At the r²SCAN level, an O atom (bonded to 2 Ga and 1 Zn; 3.91 Å from the defect) at interstitial H (charge +1; as a hydroxyl; nearest metals Zn at 2.3 Å, In at 2.5 Å, Zn at 2.6 Å, In at 2.6 Å and In at 2.8 Å) in amorphous multicomponent oxide with In, Ga and Zn cations in a mole ratio of 2:2:1 (remark: not checked against measurements; a learned potential made the glass; without the cell's charged background, about 0.2 eV higher per unit of positive charge; with the core hole its sign may differ) shows an initial-state O 1s binding-energy shift (relative to its element's mean in the defect-free film) of 0.09 eV and an initial-state O 1s binding-energy shift (relative to the same atom without the defect) of 0.17 eV.